Calculated properties

InNbO3 [R-3], (0001) surface by the study of adsorption in HSE06 (starting from r2SCAN's structures) → E_ads of CO (HSE06) 0.01 eV
SrYCuTe3 [Cmcm], (010) surface by the study of adsorption in HSE06 (starting from r2SCAN's structures) → E_ads of CO (HSE06) -0.29 eV